First-principles data

A free-standing 2.32 nm thick (110) film of RhAl [Pm-3m] (11 atomic layers) was studied in RPBE on rescaled r²SCAN geometries (remark: this method missed its lab check on elements' work functions), where its work function equals 4.75 eV.
Within r²SCAN+rVV10, clean NiAl(110) (0.92 nm^2 surface supercell) is found to have a work function of 4.87 eV.
BH overlayer on Rh(211) (cell cross-section 1.07 nm^2) was studied in rev-vdW-DF2 (remark: lies above a mixture of thinner and denser layers in rev-vdW-DF2), where its work function at a coverage of 15.0 per nm² equals 5.27 eV and its average QTAIM (Bader) charge per adsorbate at 15.0 nm⁻² equals 0.16 e.
a hafnium film strained to the in-plane lattice constant of monolayer WSe2 (2 ML thick) was studied in r²SCAN+rVV10, where its work function equals 4.08 eV, its minimum interatomic distance between the first monolayer and substrate Se equals 2.80 Å, its QTAIM (Bader) charge per atom of the first layer equals 0.48 e, its abs(m_s) per atom in the topmost layer, Hirshfeld partitioning equals 0.96 μ_B and its ε_d − E_F (top layer) equals 1.64 eV.
Within rev-vdW-DF2//r²SCAN+rVV10, initially bare RuAl(110), after adsorbing 4.0 H per nm² (1.00 nm² cell) (remark: r2SCAN+rVV10 missed its lab check on level shifts; r2SCAN+rVV10's magnetism here may be an artefact) is found to have a work function of 4.95 eV and a change in surface work function compared with the surface before modification of 0.02 eV.
Within rev-vdW-DF2, the SiCl* adlayer on Si–Ti-terminated C54-TiSi2(131) (cell axes a < b < c) (cell cross-section 1.11 nm^2) is found to have a work function at a coverage of 3.6 per nm² of 5.11 eV, an average QTAIM (Bader) charge per adsorbate at 3.6 nm⁻² of -0.35 e, a work function at a coverage of 5.4 per nm² of 5.21 eV, an average QTAIM (Bader) charge per adsorbate at 5.4 nm⁻² of -0.28 e, a work function at a coverage of 7.2 per nm² of 5.36 eV and an average QTAIM (Bader) charge per adsorbate at 7.2 nm⁻² of -0.22 e.
Within RPBE//r²SCAN+rVV10, cubic-phase TaN (100) surface, bare before adsorption, with 7.8 × 10¹⁴ Cl atoms/cm² adsorbed (0.77 nm^2 surface supercell) (remark: r2SCAN+rVV10's magnetism here may be an artefact; the starting surface has a lower form) is found to have a work function of 5.71 eV and a change in surface work function compared with the surface before modification of 2.77 eV.
Within rev-vdW-DF2, SiF overlayer on Ir(211) (cell cross-section 1.09 nm^2) is found to have a work function at a coverage of 0.9 per nm² of 5.71 eV, an average QTAIM (Bader) charge per adsorbate at 0.9 nm⁻² of 0.82 e, a work function at a coverage of 3.7 per nm² of 6.05 eV, an average QTAIM (Bader) charge per adsorbate at 3.7 nm⁻² of 0.87 e, a work function at a coverage of 4.6 per nm² of 6.15 eV and an average QTAIM (Bader) charge per adsorbate at 4.6 nm⁻² of 0.88 e.
initially bare Cu(111), after adsorbing 1.5 S per nm² (0.66 nm² cell) was studied in RPBE//r²SCAN+rVV10 (remark: r2SCAN+rVV10 missed its lab check on level shifts), where its work function equals 4.95 eV and its change in surface work function compared with the surface before modification equals 0.29 eV.
(CH3)3CN overlayer on Mo(321) (cell cross-section 1.11 nm^2) was studied in rev-vdW-DF2, where its work function at a coverage of 0.9 per nm² equals 4.05 eV, its average QTAIM (Bader) charge per adsorbate at 0.9 nm⁻² equals -0.94 e, its work function at a coverage of 1.8 per nm² equals 3.71 eV, its average QTAIM (Bader) charge per adsorbate at 1.8 nm⁻² equals -0.95 e, its work function at a coverage of 2.7 per nm² equals 3.61 eV and its average QTAIM (Bader) charge per adsorbate at 2.7 nm⁻² equals -0.91 e.
initially clean TiN(100) with 1.4 nm⁻² of N replaced, each by 2 O (0.71 nm^2 surface supercell) was studied in rev-vdW-DF2//r²SCAN+rVV10 (remark: a rebuilt layer, which a real surface needn't reach), where its work function equals 4.38 eV and its change in surface work function compared with the surface before modification equals 1.20 eV.
CO overlayer on Pt(111) (cell cross-section 1.29 nm^2) was studied in rev-vdW-DF2 (remark: the surface itself rearranges; a forced packing, past saturation), where its work function at a coverage of 15.5 per nm² equals 5.86 eV and its average QTAIM (Bader) charge per adsorbate at 15.5 nm⁻² equals -0.09 e.
Within rev-vdW-DF2, an adlayer of dmap on Ni-terminated δ-Ni2Si(100) (axes b < a < c) (1.57 nm² cell, dmap: 1-dimethylamino-2-propoxide) is found to have a work function at a coverage of 0.6 per nm² of 4.03 eV, an average QTAIM (Bader) charge per adsorbate at 0.6 nm⁻² of -0.67 e, a work function at a coverage of 1.3 per nm² of 3.43 eV, an average QTAIM (Bader) charge per adsorbate at 1.3 nm⁻² of -0.69 e, a work function at a coverage of 1.9 per nm² of 3.01 eV and an average QTAIM (Bader) charge per adsorbate at 1.9 nm⁻² of -0.72 e.
Within rev-vdW-DF2, atomic aluminum adsorbed as a layer on Co(0001) (cell cross-section 0.85 nm^2) is found to have a work function at a coverage of 1.2 per nm² of 4.75 eV, an average QTAIM (Bader) charge per adsorbate at 1.2 nm⁻² of 0.88 e, a work function at a coverage of 9.4 per nm² of 4.64 eV, a work function at a coverage of 11.8 per nm² of 4.56 eV, a work function at a coverage of 14.1 per nm² of 4.57 eV and a work function at a coverage of 15.3 per nm² of 4.43 eV.
Within r²SCAN+rVV10, Ni grown pseudomorphically on Ta(110) (1-ML overlayer) is found to have a work function of 4.12 eV, a minimum interatomic distance between the first monolayer and substrate Ta of 2.45 Å, a QTAIM (Bader) charge per atom of the first layer of -0.45 e, an abs(m_s) per atom in the topmost layer, Hirshfeld partitioning of 0.00 μ_B and an ε_d − E_F (top layer) of -1.32 eV.
Within rev-vdW-DF2, an adlayer of NO on the Si-terminated (111) surface of NiSi2 (cell cross-section 1.15 nm^2) (remark: the surface itself rearranges; at best metastable in rev-vdW-DF2) is found to have a work function at a coverage of 7.8 per nm² of 5.52 eV, an average QTAIM (Bader) charge per adsorbate at 7.8 nm⁻² of -2.17 e, a work function at a coverage of 8.7 per nm² of 5.85 eV and an average QTAIM (Bader) charge per adsorbate at 8.7 nm⁻² of -2.10 e.
the OH adlayer on the Mo/Si-terminated (110) surface of tetragonal MoSi2 (cell cross-section 1.25 nm^2) was studied in rev-vdW-DF2 (remark: at best metastable in rev-vdW-DF2; lies above a mixture of thinner and denser layers in rev-vdW-DF2), where its work function at a coverage of 12.0 per nm² equals 4.92 eV and its average QTAIM (Bader) charge per adsorbate at 12.0 nm⁻² equals -0.71 e.
A freestanding nanowire (growth direction [111], diameter 1.06 nm) of AlCo [Pm-3m, no. 221] (38 atoms/cell, cell formula Al19Co19) was studied in RPBE on rescaled PBEsol geometries (remark: this method missed its lab check on elements' work functions), where its work function equals 4.53 eV.
Rh grown pseudomorphically on Hf(0001) (1-ML overlayer) was studied in r²SCAN+rVV10 (remark: the slab's magnetism may be an artefact), where its work function equals 4.24 eV, its minimum interatomic distance between the first monolayer and substrate Hf equals 2.54 Å, its abs(m_s) per atom in the topmost layer, Hirshfeld partitioning equals 0.00 μ_B and its ε_d − E_F (top layer) equals -1.53 eV.
an adlayer of PF3 on Si-terminated IrSi(011) (axes b < a < c) (cell cross-section 1.57 nm^2) was studied in rev-vdW-DF2, where its work function at a coverage of 2.5 per nm² equals 5.24 eV, its average QTAIM (Bader) charge per adsorbate at 2.5 nm⁻² equals 0.03 e, its work function at a coverage of 3.2 per nm² equals 5.26 eV, its average QTAIM (Bader) charge per adsorbate at 3.2 nm⁻² equals 0.04 e, its work function at a coverage of 3.8 per nm² equals 5.29 eV and its average QTAIM (Bader) charge per adsorbate at 3.8 nm⁻² equals 0.04 e.
Within r²SCAN+rVV10, Ir grown pseudomorphically on Zn(0001) (2 ML thick) is found to have a work function of 5.76 eV, a minimum interatomic distance between the first monolayer and substrate Zn of 2.69 Å, a QTAIM (Bader) charge per atom of the first layer of -0.16 e, an abs(m_s) per atom in the topmost layer, Hirshfeld partitioning of 0.00 μ_B and an ε_d − E_F (top layer) of -2.65 eV.
IrAl(110) slab with Al/Ir termination and an Al(CH3) adsorbate layer (cell cross-section 1.02 nm^2) was studied in rev-vdW-DF2, where its work function at a coverage of 5.9 per nm² equals 4.00 eV, its average QTAIM (Bader) charge per adsorbate at 5.9 nm⁻² equals 1.23 e, its work function at a coverage of 6.8 per nm² equals 3.71 eV, its average QTAIM (Bader) charge per adsorbate at 6.8 nm⁻² equals 1.23 e, its work function at a coverage of 7.8 per nm² equals 3.52 eV and its average QTAIM (Bader) charge per adsorbate at 7.8 nm⁻² equals 1.23 e.
Ni grown pseudomorphically on Ag(111) (1-ML overlayer) was studied in r²SCAN+rVV10, where its work function equals 4.88 eV, its minimum interatomic distance between the first monolayer and substrate Ag equals 2.65 Å, its QTAIM (Bader) charge per atom of the first layer equals 0.05 e, its abs(m_s) per atom in the topmost layer, Hirshfeld partitioning equals 0.87 μ_B and its ε_d − E_F (top layer) equals -1.44 eV.
Within r²SCAN+rVV10, Br adsorbed on clean Ru(0001), coverage 5.3 nm⁻² (0.76 nm^2 surface supercell) (remark: this method missed its lab check on level shifts) is found to have a work function of 4.62 eV and a change in surface work function compared with the surface before modification of -0.46 eV.
Within PBEsol on rescaled r²SCAN geometries, a freestanding nanowire (growth direction [001], diameter 0.55 nm) of TiSi [Pnma, no. 62] (8 atoms/cell, cell formula Ti4Si4) (remark: this method missed its lab check on elements' work functions; the density wasn't fully converged) is found to have a work function of 4.08 eV.
A freestanding nanowire (growth direction [110], diameter 1.07 nm) of RhSi [P2_13, no. 198] (46 atoms/cell, cell formula Rh23Si23) was studied in r2SCAN meta-GGA (remark: this method missed its lab check on elements' work functions), where its work function equals 4.68 eV.
A freestanding nanowire (growth direction [100], diameter 1.35 nm) of Al2Cu [I4/mcm, no. 140] (60 atoms/cell, cell formula Al40Cu20) was studied in PBEsol on rescaled r²SCAN geometries (remark: this method missed its lab check on elements' work functions; partly reconstructed from the ideal cut), where its work function equals 4.38 eV.
Within rev-vdW-DF2, one manganese atom on an unsupported 1H-phase NbS2 monolayer with one sulfur vacancy on the upper side (relaxed adsorption geometry, approach from above, periodic sheet of 47 atoms) is found to have a Φ (atom side) of 5.78 eV.
Re grown pseudomorphically on Ag(100) (1-ML overlayer) was studied in r²SCAN+rVV10, where its work function equals 5.30 eV, its minimum interatomic distance between the first monolayer and substrate Ag equals 2.84 Å, its QTAIM (Bader) charge per atom of the first layer equals 0.06 e, its abs(m_s) per atom in the topmost layer, Hirshfeld partitioning equals 0.87 μ_B and its ε_d − E_F (top layer) equals -0.64 eV.
Within RPBE on rescaled r²SCAN geometries, an isolated 0.77 nm thick (100) slab of NiSi [Pnma, no. 62] (atomic layers: 12, termination: Si on Ni (both surfaces), as-cut outer layer spacing: 0.87 Å, adsorbate: F (ordered, top surface), coverage: 5.4 atoms/nm²) (remark: this method missed its lab check on elements' work functions) is found to have a (Φ_top + Φ_bottom)/2 of 5.27 eV.
A freestanding nanowire (growth direction [100], diameter 0.46 nm) of WSi2 [I4/mmm, no. 139] (4 atoms/cell, cell formula W2Si2) was studied in r2SCAN meta-GGA (remark: this method missed its lab check on elements' work functions; the relaxation wasn't fully converged; magnetic here, unlike the bulk, perhaps spuriously), where its work function equals 4.23 eV.
Within rev-vdW-DF2, CoSi(100) slab with Co/Si termination and a CO adsorbate layer (cell cross-section 1.17 nm^2) is found to have a work function at a coverage of 6.0 per nm² of 5.80 eV, an average QTAIM (Bader) charge per adsorbate at 6.0 nm⁻² of -0.22 e, a work function at a coverage of 8.5 per nm² of 5.84 eV, an average QTAIM (Bader) charge per adsorbate at 8.5 nm⁻² of -0.31 e, a work function at a coverage of 10.2 per nm² of 5.71 eV and an average QTAIM (Bader) charge per adsorbate at 10.2 nm⁻² of -0.30 e.